Computed values

Task: estimate the GGA-PBEsol result for Rh/Rh(2 ML)/Cu(111) (single adatom, pseudomorphic film) (remark: not checked against measurements; a lower route may have been missed; the adatom is partly embedded, or the surface buckles under it; probably depends on the cell's size; the added element's arrangement is assumed).
Answer: lowest hopping diffusion barrier 0.480 eV and E_d (hopping, second easiest direction) 0.480 eV

Task: estimate the r2SCAN+rVV10 on rescaled rev-vdW-DF2 geometries result for inward diffusion of N at the W(110) surface (the most weakly bound atom of an adsorbed layer of 10.5 N atoms/nm² (6 per cell), with the others left on the surface, from its most stable site up to 2.15 Å deep to that 2.15 to 4.3 Å deep) (remark: not checked against measurements).
Answer: effective barrier for the overall process, ZPE not included 2.23 eV

Q: What does HSE give for an aluminum vacancy (V_Al) in theta-Al2O3 [C2/m] (at the Al site with 4 O neighbors (average distance 1.77 Å), spin moment 3 μB in the 0 charge state and 2 μB in the -1 charge state) (remark: the spin is unsure; such values missed their lab check)?
A: The effective vibrational energy ħΩ of the charge 0 state along the 0/-1 configuration coordinate is 54 meV, the ΔE_rel at q = -1, initial geometry q = 0 is 1.53 eV, the S (q = -1, from the q = 0 geometry) is 23, the effective vibrational energy ħΩ of the charge -1 state along the 0/-1 configuration coordinate is 59 meV and the spectral width of the emission at T = 0 K (e⁻ capture, initial q = 0) is 0.72 eV.

Q: What does GGA-PBEsol give for S on Ge's site in diamond-cubic Ge [Fd-3m] (at the measured lattice, charge +1, Td symmetry) (remark: the cell may be too small)?
A: The mean S–Ge distance over 4 neighbors of the defect S atom in a 64-site cell with one k-point is 2.509 Å.

Q: What does r2SCAN ΔSCF on r2SCAN+rVV10 geometries give for a C atom (in C6H6N; bonded to H and 2 C, and to Zr of the surface) of the adsorbed product of the step OH* + aniline → NHPh* + H2O on hydroxylated monoclinic ZrO2(-111), with 4.5 bridging OH per nm² (coverage 0.75 per nm²) (remark: not checked against measurements; the product may have lower forms)?
A: The core-level C 1s binding-energy shift (relative to C bonded to H and 2 C in gaseous aniline, C-C 1.39 to 1.40 Å) is -1.40 eV, the initial-state part of the C 1s shift (relative to C bonded to H and 2 C in gaseous aniline, C-C 1.39 to 1.40 Å) is -0.05 eV and the final-state (screening) part of the C 1s shift (relative to C bonded to H and 2 C in gaseous aniline, C-C 1.39 to 1.40 Å) is -1.35 eV.

Task: estimate the harmonic transition-state theory on optB88-vdW//rev-vdW-DF2 result for the surface reaction CHCO_ads → CHC_ads + O_ads on single-crystal Ir(100) (remark: the same calculation in rev-vdW-DF2 missed its lab check on barriers).
Answer: log₁₀ of the forward rate constant k_f (s⁻¹) at 200 °C -3.6, log₁₀ of the forward rate constant k_f (s⁻¹) at 300 °C -0.8, log₁₀ of the forward rate constant k_f (s⁻¹) at 400 °C 1.2 and log10(k_rev/s⁻¹) at 300 °C, per site at unit coverages -0.5

Task: estimate the CCSD(T)//ωB97X-D3(BJ) result for gas-phase CH4 activation by IrCl(CO)2 through oxidative addition to yield IrH(CH3)Cl(CO)2 (remark: the same calculation in ωB97M-V missed its lab check on activation energies; its basis overbinds saddles with such heavy atoms, so the barrier is probably too low).
Answer: activation enthalpy at 298 K relative to the separated reactants on the singlet surface 35.1 kJ mol⁻¹

Task: estimate the HISS result for the scandium–hydrogen complex (Sc_Al–H_i) in wurtzite AlN [P63mc] (spin state with total moment 1 μB for defect charge 0 and 0 μB for defect charge -1) (remark: one charge is never the lowest (negative U); such values missed their lab check).
Answer: ΔE_rel at q = 0, initial geometry q = -1 1.20 eV, S (q = 0, from the q = -1 geometry) 18, effective vibrational energy ħΩ of the charge 0 state along the 0/-1 configuration coordinate 63 meV, ΔE_rel at q = -1, initial geometry q = 0 1.49 eV, S (q = -1, from the q = 0 geometry) 20 and effective vibrational energy ħΩ of the charge -1 state along the 0/-1 configuration coordinate 72 meV

Task: estimate the PBEsol on r2SCAN+rVV10 geometries result for rutile-phase TiO2 containing 1 Er and 1 Ta in place of Ti atoms per 16 formula units (space group Cm, lowest-energy configuration sampled, fully relaxed at zero pressure, a ≤ b in the parent rutile frame) (remark: this method missed its lab check; the rutile cell can't hold a distortion that may lower it).
Answer: aa component of the electronic dielectric tensor 6.98, high-frequency dielectric constant along b 6.98 and c-axis electronic dielectric constant 8.17

Q: What does HSE06+D3(BJ)//r2SCAN+rVV10 give for Re_2/H:Si(100)-(2×1), each dimer atom singly H-capped (lowest energy found, reactions with the surface allowed) (remark: the same calculation in r2SCAN+rVV10 missed its lab check; it reacts with the surface, and a lower structure may well be missing)?
A: The average binding energy per atom of the supported cluster, free-atom reference (positive = bound) is 4.86 eV.

Q: What does HSE06 on r2SCAN geometries give for an In atom (bonded to 6 O at 2.09 to 2.29 Å) in amorphous In-Ga-O with In:Ga = 1:1 (defect-free, melt-quenched sample 8) (remark: such values missed their lab check, which had only other elements; a learned potential made the glass)?
A: The ¹¹⁵In C_Q is -143 MHz.

Task: estimate the HSE06 (relaxed in HSE06) result for chlorine interstitial (Cl_i) in a-In-Ga-Zn-O with In:Ga:Zn = 1:3:2 (at a site hosting a chloride anion at q = -1, Cl coordinated to two Ga (2.35 Å, 2.55 Å), E_F = E_C, ½Cl2 reference) (remark: a learned potential made the glass; not checked against measurements; one site in one model; includes a lasting rearrangement of the glass).
Answer: formation energy at charge -1 -1.09 eV

Task: estimate the GGA-PBEsol result for interstitial O at the Σ9 (221)[1-10] symmetric tilt grain boundary in fluorite CoSi2 (one solute atom per 1.27 nm²) (remark: not checked against measurements).
Answer: solute-induced change in the work of separation per solute atom in the Rice-Wang model, solute staying where cleavage leaves it (negative = embrittling) -1.38 eV

Q: What does HSE06 (partly with r2SCAN force constants) + T-matrix give for platinum at a substitutional site (Pt_C) in cubic diamond (C) (charge state -1, 3 unpaired electrons) (remark: not checked against measurements; leaves out scattering by the defect's spin or reorientation; from a small supercell, whose images affect the defect strongly)?
A: The lowest phonon resonance frequency (sharp or broad resonance) in the scattering phase shifts is 4.7 THz.

Task: estimate the HSE06 on r2SCAN geometries result for an In atom (bonded to 6 O; 3.74 Å from the defect) at an O vacancy holding two H (charge +2; as one H on metal and a hydroxyl; the missing O was bonded to 1 In, 1 Ga and 2 Zn; nearest metals Zn at 2.0 Å, Zn at 2.0 Å, In at 2.2 Å, Ga at 2.4 Å and Zn at 3.4 Å) in amorphous indium gallium zinc oxide with an atomic ratio of In:Ga:Zn = 1:1:2 (remark: such values missed their lab check, which had only other elements; a learned potential made the glass).
Answer: ¹¹⁵In C_Q 177 MHz

Q: What does r2SCAN-D4/SMD//B3LYP-D4 give for the aqueous cleavage of the Si-O bond of SiF3-OSiH3 (a cluster model of SiO2) by HF2⁻ (1 further explicit water, etchant at 1 mol/L, associative path) (remark: this method missed its lab check; the change with temperature is unreliable; with so few waters the barrier may be far off)?
A: The log10 of the Eyring rate constant per bond (s⁻¹) at 80 °C and 1 M etchant is 7.9.

Task: estimate the r2SCAN+rVV10 result for a C atom (in C7H6O; bonded to H and 2 C; one of 5 alike) of reacted benzaldehyde (turned into C8H9O (with CH3 from the slab, on Si)) on amorphous SiO2 terminated with 2.1 OSiMe3 and 2.1 OH per nm² (areal coverage of 0.69 per square nanometer) (remark: one small patch, and a learned potential made the glass; the surface is metastable, as it has a lower form; other products may be lower).
Answer: carbon–hydrogen bond length 1.08 Å, carbon–carbon bond length 1.39 Å and height h above the top non-H atom of the adsorbate-free slab 0.0 Å

Q: What does r²SCAN give for the carbon–vacancy complex (C_i–V_Sc) in intermetallic Al2Sc [Fd-3m] (remark: a host atom left its site as it relaxed; only metastable, as the same atoms are lower as a pair)?
A: The relaxation volume V_rel calculated with a supercell of 192 lattice sites is 6.5 Å^3, the shortest defect–Al distance is 2.06 Å and the C–vacancy-centre distance is 1.64 Å.

Q: What does r²SCAN give for a Ga atom (bonded to 4 O at 1.84 to 1.88 Å) (the lower in coupling of 2 such) in amorphous In-Ga-O with In:Ga = 1:5 (defect-free, melt-quenched sample 6) (remark: such values missed their lab check; a learned potential made the glass)?
A: The ⁷¹Ga C_Q is 9.3 MHz and the electric-field-gradient (EFG) asymmetry η is 0.76.

Q: What does HSE give for an O atom (bonded to 1 H at 1.00 Å, 1 Ga at 1.81 Å and 1 In at 2.16 Å; bonded to the added H; 3.6 Å into the amorphous InGa3Zn2O8 from the interface) at N on O's site with added H (charge 0; 4.9 Å into the amorphous InGa3Zn2O8 from the interface) in a stack of HfO2 on InGa3Zn2O8 (both amorphous) (remark: one small model of the interface; includes a wider rearrangement of the stack)?
A: The IAO atomic charge of oxygen in the electronic ground state is -0.78 e.

Task: estimate the RPBE//rev-vdW-DF2 result for the reaction Ru(chd)(CO)3* → Ru(chd)(CO)2* + CO* on Ru(0001) precovered with 7.5 CO per nm² (1.59 nm² cell, chd: 1,3-cyclohexadiene).
Answer: TS energy vs. gas-phase reactant 0.87 eV and transition-state energy relative to that on the clean surface, both referenced to the gas phase 1.92 eV

Q: What does r2SCAN+rVV10 give for a surface Ta atom (bonded to 5 N and H, and to C of the adsorbate; 0.7 Å below the adsorbate-free surface's top heavy atom; one of 2 alike) beside intact adsorbed InMe3 on TaN(100) (cubic, clean, distorted) (areal coverage of 0.65 per square nanometer) (remark: the thin slab distorts; the surface is metastable, as it has a lower form; at best metastable, as a reacted form is lower)?
A: The shortest Ta–N bond length is 2.18 Å, the maximum Ta–N bond length is 2.35 Å, the tantalum–hydrogen bond length is 2.27 Å and the tantalum–carbon bond distance to the adsorbate is 2.67 Å.

Q: What does optB88-vdW//rev-vdW-DF2 give for the dissociation of adsorbed CH3CH2OH to adsorbed CH3CHOH and H on Mo(110) with 2.3 preadsorbed acetylacetonate ligands per nm² (1.75 nm² cell, acac: acetylacetonate) (remark: the same calculation in rev-vdW-DF2 missed its lab check on clean surfaces' barriers; the layer has a lower arrangement that the search missed)?
A: The forward activation barrier from the adsorbed reactant is 1.15 eV and the E_TS − E(separately adsorbed products) is 0.88 eV.

Task: estimate the HSE result for the calcium–fluorine complex (Ca_Y–F_O) in cubic Y2O3 [Ia-3] (charge +1, spin 1/2, on the Y site with 6 O at a mean 2.28 Å, about C1 symmetry, nucleus: Y with 6 O at 2.16 to 2.55 Å, 2.55 Å from the atom with the most spin) (remark: the isotropic part lacks core polarization).
Answer: ⁸⁹Y principal hyperfine coupling constant (smallest in magnitude) 5.06 MHz, ⁸⁹Y hyperfine A-tensor eigenvalue of second-largest magnitude 11.1 MHz and ⁸⁹Y HFC principal value (largest in magnitude) 11.2 MHz